Calculated properties

* MgY2Zn2Cd2 (space group P-1), P-1 order with 29% unlike pairs: r2SCAN heat of formation -0.32 eV atom⁻¹
* Ga4In2Te5Se (space group Cm, no. 8): rev-vdW-DF2 heat of formation -0.34 eV atom⁻¹
* SnCsH (space group P2_1/m, no. 11): PET-OMat-S (machine-learned potential) heat of formation -0.23 eV atom⁻¹
* As2TeSeBr2 (space group Pm, no. 6): r2SCAN+rVV10 heat of formation -0.36 eV atom⁻¹